crystal; space group; functional; result
BiSbS2F2; Pmn2_1; r2SCAN+D3(BJ); mean distance from Sb to its 6 nearest neighbours 2.571 Å
BiIn6Sb2Te2Se; C2/m; r²SCAN; "mean distance from Sb to its 6 nearest neighbours 3.042 Å; mean distance from Bi to its 6 nearest neighbours 3.100 Å"
BiSb3SSeTe4; Cm; r2SCAN+D3(BJ); "mean distance from Sb to its 6 nearest neighbours 2.997 Å; mean distance from Bi to its 6 nearest neighbours 3.134 Å"
Sc3BiSbTe; C2/c; r²SCAN; "mean distance from Sb to its 6 nearest neighbours 2.926 Å; mean distance from Bi to its 6 nearest neighbours 2.975 Å"